## breakdown of HCOOH* into HCO* and OH* on an Mo(321) surface carrying a preadsorbed Br layer of 6.3 atoms per nm², cell cross-section 1.11 nm^2
optB88-vdW//rev-vdW-DF2 results
remark: not checked against measurements
ΔE_r (each adsorbed species calculated separately): -1.57 eV

## HfN (space group Fm-3m, #225), ruthenium atoms randomly occupying hafnium lattice sites, concentration 24% on the hafnium sublattice, 12.0 per 100 sites overall
PBEsol results
remark: not fully relaxed
DOS at E_F: 0.24 states/(eV atom)

## NH2/NH-terminated β-Si3N4(0001) (6.0 NH2/nm², 6.0 NH/nm²), etch step (*N)2(*NH)Hf(NH2) + HCl(g) → (*N)2(*NH)HfCl + NH3(g) (HCl replacing NH2; Hf in place of the reacting Si atom; the site also has a dative bond to *NH), supercell cross-section 1.50 nm²
HSE06-D3(BJ)//r2SCAN+rVV10 results
remark: r2SCAN+rVV10 missed its lab check on barriers; a barrierless path may exist; a higher saddle may lie on the way; the saddle covers only a later part of the step; the saddle may be that of another motion
activation energy E_a referenced to the path's starting point: 0.34 eV
transition-state energy relative to the separated reactants: -1.59 eV
overall reaction barrier, taken as the greatest climb from any state to a later one on the energy profile including desorption: 0.45 eV

## amorphous mixed oxide of indium, gallium and zinc in the atomic proportions 1:2:1, O atom (bonded to 1 Ga and 2 Zn; 3.16 Å from the defect) at an O vacancy (charge +2; the missing O was bonded to 1 In and 2 Ga; nearest metals Ga at 2.0 Å, In at 2.4 Å, Ga at 3.0 Å, Ga at 3.1 Å and Ga at 3.2 Å)
LAK on r2SCAN geometries results
remark: such values missed their lab check; a learned potential made the glass
¹⁷O quadrupolar coupling constant C_Q: 3.87 MHz

## rhombohedral LaAlO3 (space group R-3c, #167), complex of a Hf atom occupying an Al lattice site and an interstitial H atom (Hf_{Al}–H_{i}), ground-state structure at each charge state q
r2SCAN results
remark: rough, as the host's stress is far from linear; not checked against measurements
relaxation volume ΔV_rel of the +1 charge state, Fermi energy at the valence band edge: 19.6 Å³
relaxation volume for q = +1, E_F at the CBM: 18.6 Å³

## hydroxylated monoclinic ZrO2(-111) surface (4.5 bridging OH/nm²), C atom (bonded to 3 H and N; the lower in binding energy of 2 such) of intact adsorbed 1,3-dimethylimidazol-2-ylidene, at a coverage of 0.75/nm²
PBEsol ΔSCF on r2SCAN+rVV10 geometries results
remark: not checked against measurements; a bond of the surface opens
core-level C 1s binding-energy shift (relative to C bonded to 3 H and N in gaseous IMe): -0.89 eV

## a-In-Ga-O (cation ratio In:Ga = 3:1), Ga atom (bonded to 5 O at 1.88 to 2.03 Å), defect-free, melt-quenched sample 7
LAK on r2SCAN geometries results
remark: such values missed their lab check; a learned potential made the glass
⁷¹Ga quadrupolar coupling constant C_Q: -20.6 MHz

## Cl_O in amorphous In-Ga-Zn-O (In:Ga:Zn = 1:4:1), charge +1, as a chloride ion, with Cl bonded to Ga at 2.26 Å, Ga at 2.31 Å, Zn at 2.64 Å, Ga at 2.66 Å
r2SCAN results
remark: a learned potential made the glass
highest harmonic vibrational frequency of the defect atoms (host fixed): 321 cm^-1
Bader charge of that Cl: -0.62 e